Computed values

MoTa₃S₈ [Cm, #8] was studied in r2SCAN+rVV10 (remark: doubtful: it includes the strain energy of another functional's geometry), where its ΔHf equals -1.20 eV per atom.

AlGa₂InSbAs₃ [Cm, #8] was studied in DFT (LDA), where its ΔHf equals -0.25 eV per atom.

Within DFT-PBEsol, Al₃P₂As [P3m1, #156] is found to have a direction-averaged hole mass mh (harmonic mean) of 0.307 m_0, an isotropic shear modulus μ (Hill approximation) of 43.59 GPa, a Hill Young's modulus EH of 111.0 GPa, a C11 of 148.5 GPa and a C12 of 52.97 GPa.

Within optB88-vdW, a 2D sheet of MoWSe₄ [C2/m, #12] (3 ML) is found to have an ionization potential of 5.17 eV.

Within DFT-PBEsol, Al₂CuO₄ [I4₁/amd, #141] (remark: doubtful) is found to have a DOS near EF (about ±0.4 eV) of 0.445 states/eV per atom and a spin polarisation in the vicinity of the Fermi level of -78.53 %.

Si₅Ge₂Sn₃ [Cm, #8] was studied in DFT (r2SCAN), where its DOS near EF (about ±0.4 eV) equals 0.072 states/eV per atom.

Within r2SCAN+D3(BJ), a 2D sheet of TaZrS₂Se₂ [Pm, #6] (2 ML) is found to have a cleaving energy of 0.43 J/m^2.

A neutral Hᵢ center in AlAgLi₂N₂ [Pmn2₁, #31] (24 atoms/cell) was studied in DFT-PBE, where its greatest distance moved by any host atom equals 0.507 Å.

Within DFT-PBE, ZnCdMgS₃ [P3m1, #156] is found to have a lattice constant a of 4.014 Å and a c-axis lattice parameter of 19.76 Å.

a SnSeS(110) slab [Imma, #74] (10.8 Å thick film) was studied in DFT-PBE, where its ionization potential equals 5.84 eV.

Within DFT (LDA), the (001) surface of MgGeO2 [Pnma] (10.1 Å film) is found to have a calculated Eg^dir of 1.963 eV.

Within PW91, a NiPd(101̄0) slab [R3̄m, #166] (6.1 Å thick film) is found to have a work function φ of 4.98 eV.

Within PBE+SOC, AlGa₂N₂As [P3m1, #156] is found to have a DOS near EF (about ±0.4 eV) of 0.169 states/eV per atom.

Within WC, a slab cut parallel to the (110) plane of GaN (thickness ≈ 8 Å, Al substituted for the outermost Ga) is found to have a calculated Eg^dir of 1.888 eV.

The (11-20) surface of In2AlSb3 [P3m1] (9.1 Å film) was studied in DFT-PBE, where its electron affinity (EA) equals 3.69 eV.

Within DFT-PBE, the (110) surface of TaRuCoAl [P4mm] (8.8 Å film) is found to have a work function φ of 4.57 eV.

Within hybrid DFT (HSE06), CaHF [F4̄3m, #216] is found to have a calculated electronic band gap of 6.23 eV.

a HfGeO₄(001) slab [P2/c, #13] (7.4 Å thick film) was studied in WC (remark: doubtful: it includes the strain energy of another functional's geometry), where its surface energy per unit area equals 1.26 J/m^2.

A neutral v_Te center (site 1 of 6) in HgCd₅Te₆ [P3m1, #156] (36-atom simulation cell, with respect to the elemental phases) was studied in DFT (LDA) (remark: doubtful), where its defect formation enthalpy ΔHf equals 1.68 eV.

A neutral Bi_Sb center in BiHg₂K₂Sb [P6̄m2, #187] (24-atom simulation cell, with respect to the elemental phases) was studied in PBE+D4 (remark: doubtful: it includes the strain energy of another functional's geometry), where its defect formation enthalpy ΔHf equals 0.27 eV.

A neutral v_Te center in wurtzite CdTe (supercell of 36 atoms, under tellurium-rich conditions) was studied in DFT-PBE (remark: doubtful), where its defect formation enthalpy ΔHf equals 2.39 eV.

Within hybrid DFT (HSE06), an As_Te center in wurtzite MgTe (1 out of 18) is found to have a calculated largest energy gap near the Fermi level of 2.744 eV, a calculated occupied-unoccupied gap of 0.344 eV and a largest single-site spin moment (m_max) of 0.250 μ_B. When undoped MgTe (β, wurtzite, P63mc) is measured, the band gap is 3.49 eV (direct).

Within revPBE, the (001) surface of Mo2Re [Fmmm] (19.9 Å film) (remark: doubtful: it includes the strain energy of another functional's geometry) is found to have a surface energy per unit area of 2.79 J/m^2.

a GaAuLi₂(110) slab [F4̄3m, #216] (6.5 Å thick film) was studied in r2SCAN+D3(BJ), where its work function φ equals 3.75 eV.

A Cr_Ge center in GeSi₂N₄ [Cc, #9] (1 out of 4) was studied in DFT-PBEsol, where its total spin moment per cell equals 1.999 μ_B and its largest single-site spin moment (m_max) equals 1.753 μ_B.

Within vdW-DF-cx, a sheet of BeZnSi2C2S2 is found to have a calculated electronic band gap of 0.00 eV.

A neutral Liᵢ center in Y₂O₃ [R3̄c, #167] (supercell of 30 atoms, under yttrium-rich conditions) was studied in MACE-MPA-0 (machine-learned potential), where its defect formation enthalpy ΔHf equals 0.58 eV.

Within DFT (LDA), TaZrN₂ [C2/m, #12] (remark: doubtful: it includes the strain energy of another functional's geometry) is found to have a ΔHf of -2.03 eV per atom.

Within vdW-DF-cx, a neutral v_Ge center (next to 4 Si) in Ge₂Si₃ [Cm, #8] (30 atoms/cell) (remark: doubtful) is found to have a total spin moment per cell of 0.415 μ_B and a largest single-site spin moment (m_max) of 0.146 μ_B.

The (10-10) surface of Pb3STe2 [P-3m1] (3.9 Å film) was studied in DFT-PBE, where its mean NN distance equals 2.920 Å, its extent of the slab's atomic coordinates along the surface normal equals 2.163 Å and its separation of the closest pair of atoms equals 2.853 Å.

Within DFT-PBEsol, a B_C center (next to 4 Nb and 2 Ta) in NbTa₂C₃ [I4/mmm, #139] (1 out of 15) is found to have a substitution energy of 0.08 eV.

Within PET-OMAD-S (machine-learned potential), a 2H-ScCuO₂(112̄0) slab (6.5 Å thick film) is found to have a surface energy per unit area of 1.03 J/m^2.